{"formula": "gas-phase reaction MnEt(CO)5 → MnEt(CO)4 + CO", "xc": "CCSD(T)//PBE0-D3(BJ)", "BDE at 298 K [kJ/mol]": 87.1}
{"formula": "the gas-phase reaction MoF6 → MoF5 + F", "xc": "r2SCAN-D4//PBE0-D3(BJ)", "BDE at 298 K [kJ/mol]": 406.8}
{"formula": "the gas-phase reaction AlH2(NMe2) → AlH(NMe2) + H", "xc": "CCSD(T)//PBE0-D3(BJ)", "remark": "not checked against measurements", "BDE at 298 K [kJ/mol]": 360.0}
{"formula": "the gas-phase reaction ZrMe(NMe2)3 → ZrMe(NMe2)2 + NMe2", "xc": "CCSD(T)//PBE0-D3(BJ)", "remark": "not checked against measurements", "BDE at 298 K [kJ/mol]": 385.4}
{"formula": "the gas-phase reaction SiF3(SMe) → SiF3 + SMe", "xc": "CCSD(T)//PBE0-D3(BJ)", "remark": "not checked against measurements", "BDE at 298 K [kJ/mol]": 387.6}
{"formula": "gas-phase reaction Zr(NHMe)(NMe2)3 → Zr(NMe2)3 + NHMe", "xc": "CCSD(T)//PBE0-D3(BJ)", "remark": "not checked against measurements", "BDE at 298 K [kJ/mol]": 386.2}
{"formula": "gas-phase reaction Y(OSiMe3)3 → Y(OSiMe3)2 + OSiMe3", "xc": "ωB97M-V//PBE0-D3(BJ)", "remark": "not checked against measurements", "BDE at 298 K [kJ/mol]": 540.5, "Gibbs free energy of reaction at 298 K and 1 bar [kJ/mol]": 496, "Gibbs free energy of reaction at 500 K and 1 bar [kJ/mol]": 463, "Gibbs free energy of reaction at 700 K and 1 bar [kJ/mol]": 429}
{"formula": "gas-phase reaction LuF3 → LuF2 + F", "xc": "CCSD(T)//PBE0-D3(BJ)", "remark": "not checked against measurements", "BDE at 298 K [kJ/mol]": 621.1}
{"formula": "gas-phase reaction In(allyl)Cl2 → InCl2 + allyl", "xc": "ωB97M-V//PBE0-D3(BJ)", "remark": "not checked against measurements", "BDE at 298 K [kJ/mol]": 194.5, "Gibbs free energy of reaction at 298 K and 1 bar [kJ/mol]": 148, "Gibbs free energy of reaction at 500 K and 1 bar [kJ/mol]": 114, "Gibbs free energy of reaction at 700 K and 1 bar [kJ/mol]": 79}
{"formula": "gas-phase reaction Lu(NMe2)3 → Lu(NMe2)2 + NMe2", "xc": "ωB97M-V//PBE0-D3(BJ)", "remark": "not checked against measurements", "BDE at 298 K [kJ/mol]": 341.0, "Gibbs free energy of reaction at 298 K and 1 bar [kJ/mol]": 285, "Gibbs free energy of reaction at 500 K and 1 bar [kJ/mol]": 246, "Gibbs free energy of reaction at 700 K and 1 bar [kJ/mol]": 208}
{"formula": "gas-phase reaction Cu(NEtMe) → Cu + NEtMe", "xc": "ωB97M-V//PBE0-D3(BJ)", "remark": "not checked against measurements", "BDE at 298 K [kJ/mol]": 189.0, "Gibbs free energy of reaction at 298 K and 1 bar [kJ/mol]": 150, "Gibbs free energy of reaction at 500 K and 1 bar [kJ/mol]": 124, "Gibbs free energy of reaction at 700 K and 1 bar [kJ/mol]": 99}
{"formula": "gas-phase reaction Rh(allyl)(chd) → Rh(allyl) + chd", "case": "chd: 1,3-cyclohexadiene", "xc": "ωB97M-V//PBE0-D3(BJ)", "remark": "not checked against measurements", "BDE at 298 K [kJ/mol]": 229.2, "Gibbs free energy of reaction at 298 K and 1 bar [kJ/mol]": 173, "Gibbs free energy of reaction at 500 K and 1 bar [kJ/mol]": 134, "Gibbs free energy of reaction at 700 K and 1 bar [kJ/mol]": 95}
{"formula": "gas-phase reaction Al(SiMe3)Cl2 → AlCl2 + SiMe3", "xc": "ωB97M-V//PBE0-D3(BJ)", "remark": "not checked against measurements", "BDE at 298 K [kJ/mol]": 307.3, "Gibbs free energy of reaction at 298 K and 1 bar [kJ/mol]": 259, "Gibbs free energy of reaction at 500 K and 1 bar [kJ/mol]": 224, "Gibbs free energy of reaction at 700 K and 1 bar [kJ/mol]": 190}
{"formula": "the gas-phase reaction InMe2(hfac) → InMe2 + hfac", "case": "hfac: hexafluoroacetylacetonato", "xc": "r2SCAN-D4//PBE0-D3(BJ)", "remark": "not checked against measurements", "BDE at 298 K [kJ/mol]": 423.4}
{"formula": "the gas-phase reaction Cu(acac)(OH2) → Cu(acac) + H2O", "case": "acac: acetylacetonato", "xc": "PBE0-D3(BJ)", "remark": "this method missed its lab check", "BDE at 298 K [kJ/mol]": 65.5, "reaction entropy at a temperature of 298 K and a pressure of 1 bar [J/(mol K)]": 125}
{"formula": "gas-phase reaction AuMe(PEt3) → AuMe + PEt3", "xc": "PBE0-D3(BJ)", "remark": "this method missed its lab check", "BDE at 298 K [kJ/mol]": 205.5, "reaction entropy at a temperature of 298 K and a pressure of 1 bar [J/(mol K)]": 152}
{"formula": "gas-phase reaction WF6(CO) → WF6 + CO", "xc": "ωB97M(2)//PBE0-D3(BJ)", "remark": "this method missed its lab check; a ligand is only loosely held", "BDE at 298 K [kJ/mol]": 0.9}
{"formula": "gas-phase reaction ZrCl3(StBu) → ZrCl3 + StBu", "xc": "r2SCAN-D4//PBE0-D3(BJ)", "remark": "not checked against measurements", "BDE at 298 K [kJ/mol]": 350.4}
{"formula": "gas-phase reaction CHI3 → CHI2 + I", "xc": "ωB97M(2)//PBE0-D3(BJ)", "BDE at 298 K [kJ/mol]": 191.3}
{"formula": "gas-phase reaction Si(CH2Ph)(NMe2)3 → Si(NMe2)3 + CH2Ph", "xc": "ωB97M(2)//PBE0-D3(BJ)", "BDE at 298 K [kJ/mol]": 345.5}
{"formula": "gas-phase reaction W(C2Me2)(CO)5 → W(C2Me2)(CO)4 + CO", "case": "C2Me2: 2-butyne", "xc": "r2SCAN-D4//PBE0-D3(BJ)", "remark": "this method missed its lab check", "BDE at 298 K [kJ/mol]": 95.1}
{"formula": "gas-phase reaction GaFCl2 → GaCl2 + F", "xc": "CCSD(T)//PBE0-D3(BJ)", "remark": "not checked against measurements", "BDE at 298 K [kJ/mol]": 509.8}
{"formula": "the gas-phase reaction Ta(NtBu)I3 → Ta(NtBu)I2 + I", "xc": "ωB97M(2)//PBE0-D3(BJ)", "BDE at 298 K [kJ/mol]": 343.2}
{"formula": "gas-phase reaction Cd(NEtMe)2 → Cd(NEtMe) + NEtMe", "xc": "ωB97M(2)//PBE0-D3(BJ)", "remark": "not checked against measurements", "BDE at 298 K [kJ/mol]": 236.1}